First-principles data

| compound | system | functional | remark | result |
|---|---|---|---|---|
| α-cristobalite SiO2(101) with 4.9 single silanols per nm² | etch step (*CH2)2(*O)SiF + HCl(g) → (*CH2)2SiClF + *OH (HCl breaking the Si-O back bond; CH2 in place of two of the site's O neighbours), 1.63 nm² cell | r²SCAN+rVV10 | the saddle covers only a later part of the step; the saddle covers only part of the step; charges from the smooth valence density | total Bader charge of the gas-derived atoms at the transition state -0.02 e |
| (0001) face of beta-Si3N4 carrying 6.0 NH2 and 6.0 NH groups per square nanometer | etch step (*N)2(*NH)ZrF + HF(g) → (*N)2ZrF2···*NH2 (HF adding across the Zr-N back bond (to *NH); Zr in place of the reacting Si atom; the site also has a dative bond to *NH), 1.50 nm² supercell | r²SCAN+rVV10 | charges from the smooth valence density | total Bader charge of the gas-derived atoms at the transition state -0.04 e; total Bader charge Q of the gas-derived atoms in the adsorbed-product structure -0.27 e |
| pristine amorphous InGaZnO4 | etch step CH2F2(g) → CH2F (on 1 O) + F (on 2 Zn) (CH2F2 breaking its C-F bond), 1.16 nm² supercell | r²SCAN+rVV10 | one patch of a glass that a learned potential made; charges from the smooth valence density | total Bader charge of the gas-derived atoms at the transition state -0.10 e; total Bader charge Q of the gas-derived atoms in the adsorbed-product structure -0.17 e |